Task: estimate the PBE0-D3(BJ) result for the gas-phase reaction InMe2(dmp) + NH3 → InMe(NH2)(dmp) + CH4 (dmp: 3-dimethylaminopropyl) (remark: not checked against measurements; the barrier from the reactants' complex may be much higher).
Answer: one-step activation enthalpy at 298 K relative to the separated reactants 86.8 kJ mol⁻¹ and activation entropy at 298 K and 1 bar for a single step, relative to separated reactants -149 J/(mol K)

Task: estimate the r2SCAN-D4//ωB97X-D3(BJ) result for the gas-phase oxidative addition Ir(C2H4)Cp + CH3CH2I → Ir(C2H4)(C2H5)CpI (remark: the same calculation in ωB97M-V missed its lab check on activation energies; backside and radical paths weren't searched).
Answer: H(TS) − H(separated reactants) at 298 K on the singlet (S = 0) surface -5.2 kJ mol⁻¹

Q: What does CCSD(T)//PBE0-D3(BJ) give for the gas-phase reaction Zr(OMe)4 → ZrH(OMe)3 + HCHO (remark: not checked against measurements; the saddle lies below the separated products)?
A: The ΔH‡ (298 K), one step is 229.9 kJ mol⁻¹.

Task: estimate the PW6B95-D3(BJ)//ωB97X-D3(BJ) (ωB97X-V for some structures) result for the gas-phase reaction MoOF4 + SiH3NHSiH3 → MoO(N(SiH3)2)F3 + HF (second reactant: a molecular model of an imide bridge; surface modeled: silicon nitride) (remark: not checked against measurements).
Answer: H(TS) − H(separated reactants) at 298 K on the singlet (S = 0) surface 40.7 kJ mol⁻¹